Calculated properties

Q: What does PBE give for the (010) surface of M'-YTaO4 (P2/c) (10.8 Å film)?
A: The electron affinity is 3.5 eV.

Q: What does PBEsol give for monoclinic lithium carbonate (001) (11.5 Å thin film)?
A: The electron affinity is 0.8 eV.

Q: What does HSE06@PBE give for a 2D sheet of Janus SnSSe (P3m1) (4 monolayers) (remark: doubtful)?
A: The electron affinity is 5.8 eV.

Q: What does r2SCAN give for wurtzite aluminum phosphide (10-10) (P6_3mc) (6.7 Å thin film)?
A: The electron affinity is 3.8 eV.

Task: estimate the PBE result for CaCuAlSb2 (11-20) (P3m1) (4.4 Å thin film).
Answer: electron affinity 3.2 eV

As measured, the (110) surface of GaSb (F-43m) has an electron affinity of 4.06 eV (single crystal, (110) face, photoelectric threshold minus gap).
Q: What does HSE06 give for the (110) surface of zinc-blende GaSb (F-43m) (11.0 Å film)?
A: The electron affinity is 3.8 eV.

Q: What does PBEsol give for wolframite-type manganese tungstate (001) (10.0 Å thin film)?
A: The electron affinity is 4.4 eV.

Task: estimate the r2SCAN result for a (110)-oriented film of gallium nitride (GaN) (slab thickness of about 8 Å).
Answer: electron affinity 3.9 eV

Task: estimate the PBE+D3(BJ) result for a 2D sheet of ReSSe (P-1) (1-layer).
Answer: electron affinity 3.9 eV

Task: estimate the WC result for a (010)-oriented film of YScInN3 (film thickness ~7 Å, plane indexed on the ordered lattice, La replacing the outermost Y atoms).
Answer: electron affinity 2.1 eV

Task: estimate the PBE+D3(BJ) result for a 2D sheet of WMoTe4 (Cm) (2 monolayers) (remark: doubtful).
Answer: electron affinity 3.8 eV

Task: estimate the PBEsol result for a (100) slab of hafnium germanate (HfGeO4) (Cmmm) (6.5 Å thin film).
Answer: electron affinity 6.3 eV

Task: estimate the PBEsol result for a sheet of Zr4N4Cl3Br (remark: doubtful).
Answer: electron affinity 4.7 eV

Task: estimate the PBEsol+D3(BJ) result for a (100) film of Ba2SnPbO6 (about 9 Å thick).
Answer: electron affinity 5.5 eV

Task: estimate the PBE result for MgNiF4 (100) (Cmmm) (9.9 Å thin film).
Answer: electron affinity 6.6 eV

Task: estimate the vdW-DF-cx result for a 2D sheet of ScSbSe2Te (R3m) (2 monolayers) (remark: doubtful).
Answer: electron affinity 3.8 eV

Measurements on TiO2 (rutile, P42/mnm) find an electron affinity of 4 eV (single crystal, vacuum-reduced n-type, derived using Au work function 4.9 eV, Au Schottky barrier height).
Q: What does r2SCAN give for the (110) surface of rutile TiO2 (P42/mnm) (16.2 Å film)?
A: The electron affinity is 5.6 eV.

Task: estimate the r2SCAN result for a 2D sheet of ZrSnSSe3 (Cm) (2 monolayers) (remark: doubtful).
Answer: electron affinity 5.4 eV

Task: estimate the PBE result for the (100) surface of Pb6S5Se (C2/m) (19.2 Å film).
Answer: electron affinity 4.1 eV

As measured, Sb2Se3 (Pnma) has an electron affinity of 4.15 eV.
Task: estimate the rVV10 result for a 2D sheet of orthorhombic antimony selenide (2 monolayers).
Answer: electron affinity 4.5 eV

Q: What does PBEsol give for Si2COS (010) (Cc) (6.2 Å thin film)?
A: The electron affinity is 2.9 eV.

Q: What does optB88-vdW give for CdPbSeTe (11-20) (P3m1) (11.6 Å thin film)?
A: The electron affinity is 3.9 eV.

In the lab, HfO2 (phase not stated) shows an electron affinity of 2.7 eV.
Task: estimate the PBE result for the (100) surface of HfO2 (Pca21) (7.9 Å film).
Answer: electron affinity 2.9 eV

In experiments on SiO2 (amorphous), the electron affinity is 0.9 eV (300 K, approximate).
Task: estimate the PBE result for the (100) surface of stishovite (SiO2) (P42/mnm) (12.7 Å film).
Answer: electron affinity 4.0 eV